K2Li3Mn4O10 [P1] | r2SCAN+U | V/N: 11.9 Å3/atom
cubic Tl₂TeCl₆ [Fm3̄m] | r2SCAN+rVV10 | theoretical minimum direct energy gap: 2.84 eV
orthorhombic K₂NaGaP₂ [Ibam] | DFT-PBE | theoretical density: 2.47 g/cm3 | energy relative to competing phases: -44 meV/atom | cohesive energy: 2.55 eV atom⁻¹; vs measured: density 2.521 g/cm³ (orthorhombic, X-ray density)
cubic Ba₂YRuO₆ (barium yttrium ruthenate) [Fm3̄m] | DFT-r2SCAN | theoretical density: 6.39 g/cm3 | cohesive energy: 5.91 eV atom⁻¹
orthorhombic Li₂BaSn [Pmmn] | DFT-r2SCAN | theoretical density: 3.94 g/cm3 | energy relative to competing phases: -29 meV/atom | cohesive energy: 2.68 eV atom⁻¹ | density of states at the Fermi energy: 0.07 per eV per atom
cubic Cs₂AgLaCl₆ [Fm3̄m] | r2SCAN+rVV10 | V/N: 32.2 Å3/atom
cubic Ti₃HgH₃ [Pm3̄n] | DFT-r2SCAN | theoretical density: 7.53 g/cm3 | energy relative to competing phases: -11 meV/atom | cohesive energy: 3.48 eV atom⁻¹ | density of states at the Fermi energy: 0.42 per eV per atom
SrPt2Cu2Si4 [P42mc], no spin | DFT-r2SCAN | enthalpy of formation: -0.40 eV atom⁻¹
tetragonal Cs₂AlF₅ (cesium pentafluoroaluminate) [P4/mmm] | DFT-r2SCAN | magnetic moment: 0.00 μB per atom
Ba3AgZnP3 [P21/m] | r2SCAN+rVV10 | theoretical electronic band gap: 0.75 eV
monoclinic TcO(SeO₃) [P2₁/m] | r2SCAN+rVV10 | enthalpy of formation: -1.15 eV atom⁻¹
hexagonal LuNiAs [P6₃/mmc], spin-restricted | DFT-r2SCAN | shear elastic modulus: 55 GPa | Young's modulus of elasticity: 143 GPa
monoclinic Sr₂WO₅ [C2/m] | DFT-r2SCAN | enthalpy of formation: -2.97 eV atom⁻¹
orthorhombic Os₆Ir [Pnma] | DFT-r2SCAN | shear elastic modulus: 266 GPa | Young's modulus of elasticity: 660 GPa
tetragonal CaPt₄Be₄ [I4/mmm] | DFT-r2SCAN | theoretical electronic band gap: 0.00 eV
Sr2ZnSi [R3m] | DFT-r2SCAN | V/N: 32.6 Å3/atom
CuMn2F6 [P21/c] | DFT-r2SCAN | V/N: 12.3 Å3/atom
Be2HCl3 [Cmcm] | r2SCAN+rVV10 | magnetic moment: 0.00 μB per atom
hexagonal lithium antimonide | DFT-PBE | enthalpy of formation: -0.64 eV atom⁻¹
monoclinic C₂N₄S₂ [P2₁/c] | r2SCAN+D4 | enthalpy of formation: 0.37 eV atom⁻¹
Fe5PdN4 [P-4m2] | DFT-r2SCAN | enthalpy of formation: -0.06 eV atom⁻¹
beta-NaFeO2-type lithium gallium sulfide | DD-r2SCANH with spin-orbit coupling | theoretical electronic band gap: 5.05 eV; vs measured: band gap 4.15 eV
Li7Sn [R-3m] | DFT-PBE | cohesive energy: 2.02 eV atom⁻¹ | density of states at the Fermi energy: 0.40 per eV per atom
spinel Lu₂CdSe₄, gap: G0W0, wavelength: 589, thickness: 500 | r2SCAN+rVV10 | theoretical Kane energy at the minimum direct band gap: 1.79 eV
K4AsI [I41/amd] | DFT-r2SCAN | theoretical density: 2.23 g/cm3 | energy relative to competing phases: 13 meV/atom | cohesive energy: 2.12 eV atom⁻¹
CuF [P3121] | r2SCAN+D4 | magnetic moment: 0.00 μB per atom
monoclinic Mn₂OsO₆ [C2] | DFT-r2SCAN | V/N: 10.1 Å3/atom
orthorhombic KMnI₃ [Pnma] | DFT-PBE | enthalpy of formation: -0.84 eV atom⁻¹
orthorhombic Rh₂B [Pnnm] | DFT-r2SCAN | shear elastic modulus: 68 GPa | Young's modulus of elasticity: 188 GPa
monoclinic SrBiF₇ [C2/c] | DFT-r2SCAN | theoretical density: 5.08 g/cm3 | cohesive energy: 3.92 eV atom⁻¹
tetragonal CoTiAs₂O₆ [P4₂/n] | r2SCAN+U | magnetic moment: 0.00 μB per atom
monoclinic AcSn₂Br₇ [P2₁] | DFT-HSE06 | theoretical electronic band gap: 3.76 eV